Simulation summary

PBEsol on r2SCAN geometries run on α-quartz SiO2(0001) (9.7 geminal silanols per nm²) with 9.7 OH per nm² replaced by Cl, one impact of a neutral 25 eV Ar atom, 0° incidence (along the normal), aimed 0.1 Å from the top Si atom, passing an Cl 1.5 Å above the top at 1.31 Å and an Si at the top at 0.10 Å, slab temperature 0 K, at the time the force on the projectile peaks (remark: not checked against measurements; one trajectory, not a mean) finished: E_pot relative to the resting slab plus the isolated projectile = 7.05 eV